VSe2 in P63/mmc, sheet, 4 layers; LDA; total magnetic moment per atom 0.13 Bohr magnetons per atom
Pt₃Ni₂Au (110) surface in P4/mmm, t_film = 7.7 Å; v2-sregTM; total magnetic moment per atom 0.44 Bohr magnetons per atom
ScCoCuIn in F4̄3m; N12 (remark: doubtful); total magnetic moment per atom 0.03 Bohr magnetons per atom
HfVS2Se2 in Pm, sheet, 2 layers; rVV10; total magnetic moment per atom 0.18 Bohr magnetons per atom
MnCr₂TaO₈ (010) surface in Cmmm, t_film = 9.6 Å; r2SCAN+rVV10 (remark: not the ground state); total magnetic moment per atom 0.67 Bohr magnetons per atom
CrIr4 in I4/m, (001) surface, 7.5 Å film; PBEsol; total magnetic moment per atom 0.14 Bohr magnetons per atom
Co₂Pd₃Ni₄ (001) surface in C2/m, t_film = 16.5 Å; PBEsol; total magnetic moment per atom 0.85 Bohr magnetons per atom
Mo2Ru3Ni in P-6m2, (11-20) surface, 4.1 Å film; r2SCAN; total magnetic moment per atom 0.13 Bohr magnetons per atom
Ru₃CoAl₄ (100) surface in I4/mmm, t_film = 6.2 Å; r2SCAN; total magnetic moment per atom 0.21 Bohr magnetons per atom
Cr2GaC in R-3m, (11-20) surface, 8.5 Å film; HSE12; total magnetic moment per atom 1.36 Bohr magnetons per atom
Rh₆NiAl₅ (010) surface in Cmmm, t_film = 12.6 Å; r2SCAN; total magnetic moment per atom 0.16 Bohr magnetons per atom
K₂MnI₃Cl₃ in Fmm2; r2SCAN+rVV10; total magnetic moment per atom 0.34 Bohr magnetons per atom